We ran r2SCAN+rVV10 on Bi₂Th (P4/nmm) and found that its Th 6d orbital occupancy per atom is 2.7, its Th 5f orbital occupancy per atom is 0.5, its EF-referenced center of mass of the occupied Th 5f partial DOS is -1.18 eV, its Bi 6s orbital occupancy per atom is 1.7, its EF-referenced center of mass of the occupied Bi 6s partial DOS is -10.62 eV and its Bi 6p orbital occupancy per atom is 3.3.
When Cu₃RbO₂ (P3̄m1) is calculated with r²SCAN, the Rb 4p orbital occupancy per atom is 6.0, the band center ε_4p − E_VBM of occupied Rb states is -11.44 eV, the Cu 3d orbital occupancy per atom is 9.6, the band center ε_3d − E_VBM of occupied Cu states is -2.39 eV, the O 2p orbital occupancy per atom is 5.1 and the band center ε_2p − E_VBM of occupied O states is -4.82 eV.
We ran r2SCAN+rVV10 on K₂TeSe₂ (Cmc2₁) and found that its K 3p orbital occupancy per atom is 6.0, its band center ε_3p − E_VBM of occupied K states is -13.85 eV, its Te 5s orbital occupancy per atom is 1.9, its band center ε_5s − E_VBM of occupied Te states is -11.14 eV, its Te 5p orbital occupancy per atom is 3.9 and its band center ε_5p − E_VBM of occupied Te states is -3.05 eV.
We ran r2SCAN+U on double perovskite ReNiSr₂O₆ and found that its Ni 3d orbital occupancy per atom is 8.1, its EF-referenced center of mass of the occupied Ni 3d partial DOS is -4.78 eV, its Re 5d orbital occupancy per atom is 4.1, its EF-referenced center of mass of the occupied Re 5d partial DOS is -6.46 eV, its O 2p orbital occupancy per atom is 5.1 and its EF-referenced center of mass of the occupied O 2p partial DOS is -4.74 eV.
When Sn₄Au₃AgBa₂ (P4̄m2) is calculated with r²SCAN, the Ba 5p orbital occupancy per atom is 6.0, the EF-referenced center of mass of the occupied Ba 5p partial DOS is -13.67 eV, the Ag 4d orbital occupancy per atom is 9.8, the EF-referenced center of mass of the occupied Ag 4d partial DOS is -4.96 eV, the Au 5d orbital occupancy per atom is 9.7 and the EF-referenced center of mass of the occupied Au 5d partial DOS is -4.83 eV.
We ran r²SCAN on YAu2Ga4 (Pnma) and found that its Ga 4p orbital occupancy per atom is 2.2 and its EF-referenced center of mass of the occupied Ga 4p partial DOS is -3.84 eV.
We ran r2SCAN+rVV10 on CH₆CaCl₃N₃ (Pnma) and found that its Cl 3p orbital occupancy per atom is 5.7 and its band center ε_3p − E_VBM of occupied Cl states is -1.10 eV.
We ran r²SCAN on Ga₃PtY (I4mm) and found that its Ga 4p orbital occupancy per atom is 2.2 and its EF-referenced center of mass of the occupied Ga 4p partial DOS is -3.64 eV.
We ran r²SCAN on AgTi2S4 (C2/m) and found that its Ag 4d orbital occupancy per atom is 9.8, its EF-referenced center of mass of the occupied Ag 4d partial DOS is -4.34 eV, its Ti 3d orbital occupancy per atom is 2.7, its EF-referenced center of mass of the occupied Ti 3d partial DOS is -3.55 eV, its S 3p orbital occupancy per atom is 4.7 and its EF-referenced center of mass of the occupied S 3p partial DOS is -3.98 eV.
When C₁₆H₁₂CoN₆S₂ (C2/c) is calculated with r2SCAN+rVV10, the Co 3d orbital occupancy per atom is 7.2, the band center ε_3d − E_VBM of occupied Co states is -2.10 eV, the C 2p orbital occupancy per atom is 2.5, the band center ε_2p − E_VBM of occupied C states is -5.34 eV, the N 2p orbital occupancy per atom is 3.8 and the band center ε_2p − E_VBM of occupied N states is -5.29 eV.
We ran r²SCAN on In₅CoLa (P4/mmm) and found that its La 5d orbital occupancy per atom is 2.6, its EF-referenced center of mass of the occupied La 5d partial DOS is -2.36 eV, its La 4f orbital occupancy per atom is 0.1, its EF-referenced center of mass of the occupied La 4f partial DOS is -1.28 eV, its Co 3d orbital occupancy per atom is 8.0 and its EF-referenced center of mass of the occupied Co 3d partial DOS is -1.47 eV.
We ran r²SCAN on InZr₄SbN₂ (P6̄m2) and found that its Zr 4d orbital occupancy per atom is 2.8, its EF-referenced center of mass of the occupied Zr 4d partial DOS is -2.97 eV, its In 5s orbital occupancy per atom is 1.2, its EF-referenced center of mass of the occupied In 5s partial DOS is -5.66 eV, its In 5p orbital occupancy per atom is 2.2 and its EF-referenced center of mass of the occupied In 5p partial DOS is -2.60 eV.
We ran r2SCAN+rVV10 on VPtCs₂S₄ (Fddd) and found that its S 3p orbital occupancy per atom is 4.7 and its band center ε_3p − E_VBM of occupied S states is -3.24 eV.
We ran r²SCAN on SnPd₃La₂Ge₄ (P4̄m2) and found that its Sn 5s orbital occupancy per atom is 1.3, its EF-referenced center of mass of the occupied Sn 5s partial DOS is -8.16 eV, its Sn 5p orbital occupancy per atom is 2.5, its EF-referenced center of mass of the occupied Sn 5p partial DOS is -4.28 eV, its Ge 4s orbital occupancy per atom is 1.4 and its EF-referenced center of mass of the occupied Ge 4s partial DOS is -8.85 eV.
When Al₂CrMoB₂ (Amm2) is calculated with r²SCAN, the B 2p orbital occupancy per atom is 2.5 and the EF-referenced center of mass of the occupied B 2p partial DOS is -5.70 eV.
When IrHfLi₄O₆ (C2) is calculated with r²SCAN, the Hf 5d orbital occupancy per atom is 1.8, the band center ε_5d − E_VBM of occupied Hf states is -4.89 eV, the Ir 5d orbital occupancy per atom is 6.7, the band center ε_5d − E_VBM of occupied Ir states is -3.69 eV, the O 2p orbital occupancy per atom is 5.1 and the band center ε_2p − E_VBM of occupied O states is -3.89 eV.
We ran r²SCAN on SnAl₃Au₄ (Pmm2) and found that its Sn 5p orbital occupancy per atom is 2.6 and its EF-referenced center of mass of the occupied Sn 5p partial DOS is -4.32 eV.
When GaZn₃Au₄Sr₂ (P4̄m2) is calculated with r²SCAN, the Ga 4p orbital occupancy per atom is 2.9 and the EF-referenced center of mass of the occupied Ga 4p partial DOS is -2.82 eV.
When Y2NiAuGa4 (Amm2) is calculated with r²SCAN, the Ga 4s orbital occupancy per atom is 1.1, the EF-referenced center of mass of the occupied Ga 4s partial DOS is -6.89 eV, the Ga 4p orbital occupancy per atom is 2.3 and the EF-referenced center of mass of the occupied Ga 4p partial DOS is -3.22 eV.
When AgIn2Sn (P-3m1) is calculated with r²SCAN, the Ag 4d orbital occupancy per atom is 9.7, the EF-referenced center of mass of the occupied Ag 4d partial DOS is -5.53 eV, the In 5s orbital occupancy per atom is 1.3, the EF-referenced center of mass of the occupied In 5s partial DOS is -5.08 eV, the In 5p orbital occupancy per atom is 1.8 and the EF-referenced center of mass of the occupied In 5p partial DOS is -3.22 eV.
When C₄H₁₀Co₂Cs₂O₁₂P₄ (P2₁/c) is calculated with r2SCAN+rVV10, the Cs 5p orbital occupancy per atom is 6.0, the band center ε_5p − E_VBM of occupied Cs states is -7.66 eV, the Co 3d orbital occupancy per atom is 7.2, the band center ε_3d − E_VBM of occupied Co states is -1.94 eV, the H 1s orbital occupancy per atom is 0.6 and the band center ε_1s − E_VBM of occupied H states is -6.18 eV.
We ran r2SCAN+U on UCr₂O₆ (P3̄1m) and found that its Cr 3d orbital occupancy per atom is 4.1, its band center ε_3d − E_VBM of occupied Cr states is -2.17 eV, its U 6d orbital occupancy per atom is 1.6, its band center ε_6d − E_VBM of occupied U states is -4.32 eV, its U 5f orbital occupancy per atom is 2.4 and its band center ε_5f − E_VBM of occupied U states is -2.68 eV.
When SrPTe₃ (P2₁/c) is calculated with r2SCAN+rVV10, the P 3p orbital occupancy per atom is 3.2, the band center ε_3p − E_VBM of occupied P states is -5.42 eV, the Te 5s orbital occupancy per atom is 1.9, the band center ε_5s − E_VBM of occupied Te states is -10.27 eV, the Te 5p orbital occupancy per atom is 4.6 and the band center ε_5p − E_VBM of occupied Te states is -1.79 eV.
We ran r2SCAN+rVV10 on LaTl₂P₂S₇ (C2/m) and found that its Tl 6s orbital occupancy per atom is 2.0, its band center ε_6s − E_VBM of occupied Tl states is -3.76 eV, its Tl 6p orbital occupancy per atom is 0.8, its La 5d orbital occupancy per atom is 1.7, its La 4f orbital occupancy per atom is 0.2 and its band center ε_4f − E_VBM of occupied La states is -1.29 eV.